Computed values

Q: What does HSE06+BSE give for trigonal CdPb$_2$Br$_6$ in No. 162?
A: The refractive index at 589 nm including excitonic effects is 2.486.